r2SCAN run on WTi₂B₆ in No. 191 finished: E_f = -0.82 eV/atom
HSE06 run on Sr₃I₆Br₂ in No. 12 finished: E_f = -1.65 eV/atom
r2SCAN run on La₂OF₄ in No. 9 finished: E_f = -4.30 eV/atom
r2SCAN run on MoFeP in Pnma, no spin finished: E_f = -0.45 eV/atom
r2SCAN run on AlLuSrO₄ in No. 107 finished: E_f = -3.40 eV/atom
r2SCAN run on NiBa₂SbO₆ in No. 166 finished: E_f = -2.18 eV/atom
r2SCAN run on LuCl₃ in No. 194 finished: E_f = -2.49 eV/atom; vs experimental value: LuCl3 (γ): formation enthalpy -227.9 kcal/mol (298 K)
HSE06 run on BeTlLiF₄ in No. 173 finished: E_f = -2.90 eV/atom
r2SCAN run on FeMnSi in No. 62, spin-unpolarized finished: E_f = 0.13 eV/atom
PBE run on AuCs₂As in No. 225 finished: E_f = 0.04 eV/atom
r²SCAN+rVV10 run on Ta8HgSe in P4/nmm finished: E_f = -0.11 eV/atom
r2SCAN run on CsH₂AsO₄ in No. 4 finished: E_f = -1.46 eV/atom
r²SCAN+U run on HfCoF₆ in No. 149 finished: E_f = -3.42 eV/atom
PBE run on Li₃I₂Br in No. 131 finished: E_f = -1.31 eV/atom
HSEsol run on GaBeBS₄ in No. 82 finished: E_f = -0.79 eV/atom
r²SCAN+rVV10 run on VCoK₂F₆ in No. 139 finished: E_f = -2.89 eV/atom